compound  case  method  remark  +1/0 transition energy with respect to the valence-band top of monoclinic HfO₂ [eV]
La on Hf's site near the interface of monoclinic HfO2(001) on amorphous SiO2  depth 0.9 Å into m-HfO₂ measured from interface 2, 7 O neighbours  HISS  one site in one model; a metastable level in HSE06; involves a charge at which the stack's own anions bond to each other; the same calculation in HSE06 missed its lab check  2.01